Simulation summary

## Rh4Sb3AsSe4 [R3]
r²SCAN results
calculated VBM–CBM gap: 0.7 eV

## CdRh2In [Fm-3m]
HSE results
calculated VBM–CBM gap: 0.0 eV

## BaZn2P2 [Fmmm]
rev-vdW-DF2 results
calculated VBM–CBM gap: 0.0 eV

## NbWSiC3 [P3m1], (10-10) in-plane biaxial strain of -0.8%
r2SCAN+SOC results
calculated VBM–CBM gap: 0.0 eV